First-principles data

Q: What does DFT-PBEsol give for tetragonal ordered In₀.₆Al₀.₄P in I4̄m2, tetragonal?
A: The bulk modulus B_0 is 75 GPa.

Q: What does OFR2 give for hexagonal GeNiTa in P6̄m2, hexagonal?
A: The density of states within about 0.2 eV of the Fermi energy is 0.641 states/eV per atom and the average Fermi velocity is 2.274 10⁵ m/s.

Task: estimate the DFT-r2SCAN result for monoclinic CdMg₃S₂Te₂ in Pm, monoclinic (-1.5% biaxial strain in the (001) plane).
Answer: cell volume per atom 28 Å³/atom

Task: estimate the DFT-HSE06 result for trigonal Se₃SnSr₂ in P3̄m1, trigonal.
Answer: calculated VBM–CBM gap 1.9 eV